DFT results

We ran transition-state theory on r2SCAN+rVV10 on the reaction Mo(MeCp)(CO)2(NO) → Mo(MeCp)(CO)(NO)* + CO (Mo(MeCp)(CO)2(NO) = dicarbonyl(methylcyclopentadienyl)(nitrosyl)molybdenum) at a full inhibitor layer of (dimethylamino)trimethylsilane (bound by SiMe3(NMe2) + H* → SiC3H9* + C2H7N; 2.7 per nm²), less one molecule per cell, on a-Al2O3 (7.2 OH/nm²) (in-plane cell area 1.11 nm², pressure of the gas 10 Pa) (remark: not checked against measurements; from a constrained structure, not a true saddle; one patch of a glass that a learned potential made; the slab has a lower form; the true top may be higher; with estimated vibrations) and found that its log10 of net reaction events per site per second at 150 °C, disregarding competing reactions is -2.3, its log10 of net reaction events per site per second at 250 °C, disregarding competing reactions is -2.3 and its log10 of net reaction events per site per second at 350 °C, disregarding competing reactions is -2.4.
When the reaction O-H* + TiCl4 → O-TiCl3* + HCl on methylated a-SiO2 slab modeling SiOCH, bearing 2.8 Si-CH3 groups and 1.4 OH groups per nm² (in-plane cell area 1.45 nm², pressure of the gas 10 Pa) is calculated with transition-state theory on HSE06-D3(BJ)//r2SCAN+rVV10 (remark: r2SCAN+rVV10 missed its lab check on sticking probabilities; one patch of a glass that a learned potential made; the slab may have a lower form), the log10 of net reaction events per site per second at 150 °C, disregarding competing reactions is 1.7, the log10 of net reaction events per site per second at 250 °C, disregarding competing reactions is 1.3, the log10 of net reaction events per site per second at 350 °C, disregarding competing reactions is 1.1 and the log10 of net reaction events per site per second at 450 °C, disregarding competing reactions is 1.0.
We ran transition-state theory on rev-vdW-DF2//r2SCAN+rVV10 on the reaction SiH3(NiPr2) → C6H16NSi* + H* (by C-H scission; SiH3(NiPr2) = (diisopropylamino)silane) at a full inhibitor layer of butanethiol (bound by BuSH → C4H9S* + ½ H2; 6.1 per nm²) on bare copper(111) (in-plane cell area 1.48 nm², pressure of the gas 10 Pa) (remark: not checked against measurements; a surface atom is drawn up, over an unknown barrier; from a constrained structure, not a true saddle; the final products' energy is unknown; with estimated vibrations) and found that its log10 of net reaction events per site per second at 150 °C, disregarding competing reactions is -55.5, its log10 of net reaction events per site per second at 250 °C, disregarding competing reactions is -45.2 and its log10 of net reaction events per site per second at 350 °C, disregarding competing reactions is -38.1.
When the reaction Mo(NtBu)2(NMe2)2 → Mo(NtBu)2(NMe2)* + NMe2* (Mo(NtBu)2(NMe2)2 = bis(tert-butylimido)bis(dimethylamido)molybdenum) at a full inhibitor layer of ethanol (bound by EtOH → C2H5O* + ½ H2; 5.9 per nm²), less one molecule per cell, on bare molybdenum(110) (in-plane cell area 1.54 nm², pressure of the gas 10 Pa) is calculated with transition-state theory on r2SCAN+rVV10 (remark: not checked against measurements; a lower path may exist; a product has no bond to the surface, and might desorb; from a constrained structure, not a true saddle; the inhibitors move aside, over an unknown barrier; the product can fall back, so it assumes a further step that takes 1 s; the reference layer relaxed to a lower form; with estimated vibrations), the log10 of net reaction events per site per second at 150 °C, disregarding competing reactions is -24.0, the log10 of net reaction events per site per second at 250 °C, disregarding competing reactions is -20.9 and the log10 of net reaction events per site per second at 350 °C, disregarding competing reactions is -19.7.